First-principles data

Q: What does ωB97M-V//ωB97X-D3(BJ) give for gaseous BaS (name: barium monosulfide)?
A: The S 3p share of the orbital emptied by vertical ionization is 82 %, the share of the orbital emptied by vertical ionization that lies outside the free atoms' occupied shells is 12 % and the root-mean-square radius of the orbital emptied by vertical ionization is 1.8 Å.